Calculated properties

When cubic Cr4CuAgSe8 (F-43m) is calculated with r2SCAN meta-GGA, the phonon free energy F_ph(50 K) is 30 meV/atom, the phonon free energy F_ph(100 K) is 26 meV/atom, the phonon free energy F_ph(200 K) is 6 meV/atom, the phonon free energy F_ph(298 K) is -24 meV/atom, the phonon free energy F_ph(600 K) is -160 meV/atom and the phonon free energy F_ph(1000 K) is -400 meV/atom.

When rhombohedral Hf4CN3 (R-3m) is calculated with r2SCAN meta-GGA, the phonon free energy F_ph(50 K) is 61 meV/atom, the phonon free energy F_ph(100 K) is 59 meV/atom, the phonon free energy F_ph(200 K) is 48 meV/atom, the phonon free energy F_ph(298 K) is 29 meV/atom, the phonon free energy F_ph(600 K) is -66 meV/atom and the phonon free energy F_ph(1000 K) is -248 meV/atom.

We ran r2SCAN meta-GGA on triclinic CaAsP2 (P-1) and found that its phonon free energy F_ph(50 K) is 41 meV/atom, its phonon free energy F_ph(100 K) is 38 meV/atom, its phonon free energy F_ph(200 K) is 23 meV/atom, its phonon free energy F_ph(298 K) is -2 meV/atom, its phonon free energy F_ph(600 K) is -120 meV/atom and its phonon free energy F_ph(1000 K) is -334 meV/atom.

When formicaite (C2H2CaO4) is calculated with r²SCAN+rVV10, the phonon free energy F_ph(50 K) is 146 meV/atom, the phonon free energy F_ph(100 K) is 144 meV/atom, the phonon free energy F_ph(200 K) is 133 meV/atom, the phonon free energy F_ph(298 K) is 116 meV/atom, the phonon free energy F_ph(600 K) is 38 meV/atom and the phonon free energy F_ph(1000 K) is -110 meV/atom.

When rhombohedral NiZnO2 (R-3m) is calculated with r²SCAN+U, the phonon free energy F_ph(50 K) is 55 meV/atom, the phonon free energy F_ph(100 K) is 54 meV/atom, the phonon free energy F_ph(200 K) is 45 meV/atom, the phonon free energy F_ph(298 K) is 27 meV/atom, the phonon free energy F_ph(600 K) is -66 meV/atom and the phonon free energy F_ph(1000 K) is -245 meV/atom.

We ran r²SCAN+rVV10 on monoclinic InRb3S3 (C2/m) and found that its phonon free energy F_ph(50 K) is 23 meV/atom, its phonon free energy F_ph(100 K) is 16 meV/atom, its phonon free energy F_ph(200 K) is -12 meV/atom, its phonon free energy F_ph(298 K) is -51 meV/atom, its phonon free energy F_ph(600 K) is -214 meV/atom and its phonon free energy F_ph(1000 K) is -490 meV/atom.

We ran r2SCAN meta-GGA on Y4Zr3O12 (P-1) and found that its phonon free energy F_ph(50 K) is 64 meV/atom, its phonon free energy F_ph(100 K) is 62 meV/atom, its phonon free energy F_ph(200 K) is 54 meV/atom, its phonon free energy F_ph(298 K) is 38 meV/atom, its phonon free energy F_ph(600 K) is -47 meV/atom and its phonon free energy F_ph(1000 K) is -216 meV/atom.

When BaCuFeF7 (Cc) is calculated with r²SCAN+U, the phonon free energy F_ph(50 K) is 47 meV/atom, the phonon free energy F_ph(100 K) is 44 meV/atom, the phonon free energy F_ph(200 K) is 30 meV/atom, the phonon free energy F_ph(298 K) is 7 meV/atom, the phonon free energy F_ph(600 K) is -103 meV/atom and the phonon free energy F_ph(1000 K) is -308 meV/atom.

We ran r²SCAN+rVV10 on tetragonal Ba4SbAsO (I4mm) and found that its phonon free energy F_ph(50 K) is 19 meV/atom, its phonon free energy F_ph(100 K) is 11 meV/atom, its phonon free energy F_ph(200 K) is -20 meV/atom, its phonon free energy F_ph(298 K) is -63 meV/atom, its phonon free energy F_ph(600 K) is -237 meV/atom and its phonon free energy F_ph(1000 K) is -527 meV/atom.

We ran r2SCAN meta-GGA on rhombohedral HgMgO2 (R-3m) and found that its phonon free energy F_ph(50 K) is 59 meV/atom, its phonon free energy F_ph(100 K) is 57 meV/atom, its phonon free energy F_ph(200 K) is 45 meV/atom, its phonon free energy F_ph(298 K) is 25 meV/atom, its phonon free energy F_ph(600 K) is -73 meV/atom and its phonon free energy F_ph(1000 K) is -259 meV/atom.

When B2 YIn (Pm-3m) is calculated with r2SCAN meta-GGA, the phonon free energy F_ph(50 K) is 18 meV/atom, the phonon free energy F_ph(100 K) is 11 meV/atom, the phonon free energy F_ph(200 K) is -17 meV/atom, the phonon free energy F_ph(298 K) is -58 meV/atom, the phonon free energy F_ph(600 K) is -226 meV/atom and the phonon free energy F_ph(1000 K) is -510 meV/atom.

We ran r²SCAN+rVV10 on hexagonal CaSrAs2 (P-62m) and found that its phonon free energy F_ph(50 K) is 26 meV/atom, its phonon free energy F_ph(100 K) is 22 meV/atom, its phonon free energy F_ph(200 K) is 0.0 meV/atom, its phonon free energy F_ph(298 K) is -33 meV/atom, its phonon free energy F_ph(600 K) is -177 meV/atom and its phonon free energy F_ph(1000 K) is -428 meV/atom.

We ran r2SCAN meta-GGA on cubic SnCr4S8 (F-43m) and found that its phonon free energy F_ph(50 K) is 45 meV/atom, its phonon free energy F_ph(100 K) is 43 meV/atom, its phonon free energy F_ph(200 K) is 31 meV/atom, its phonon free energy F_ph(298 K) is 10 meV/atom, its phonon free energy F_ph(600 K) is -96 meV/atom and its phonon free energy F_ph(1000 K) is -296 meV/atom.

When rhombohedral SnZrCa2O6 (R3) is calculated with r2SCAN meta-GGA, the phonon free energy F_ph(50 K) is 62 meV/atom, the phonon free energy F_ph(100 K) is 61 meV/atom, the phonon free energy F_ph(200 K) is 52 meV/atom, the phonon free energy F_ph(298 K) is 35 meV/atom, the phonon free energy F_ph(600 K) is -52 meV/atom and the phonon free energy F_ph(1000 K) is -225 meV/atom.

We ran r²SCAN+rVV10 on tetragonal Cu2Bi2YO4Se2 (I4/mmm) and found that its phonon free energy F_ph(50 K) is 42 meV/atom, its phonon free energy F_ph(100 K) is 38 meV/atom, its phonon free energy F_ph(200 K) is 21 meV/atom, its phonon free energy F_ph(298 K) is -5 meV/atom, its phonon free energy F_ph(600 K) is -126 meV/atom and its phonon free energy F_ph(1000 K) is -346 meV/atom.

We ran r2SCAN meta-GGA on cubic BiNiLa (F-43m) and found that its phonon free energy F_ph(50 K) is 18 meV/atom, its phonon free energy F_ph(100 K) is 11 meV/atom, its phonon free energy F_ph(200 K) is -17 meV/atom, its phonon free energy F_ph(298 K) is -57 meV/atom, its phonon free energy F_ph(600 K) is -224 meV/atom and its phonon free energy F_ph(1000 K) is -507 meV/atom.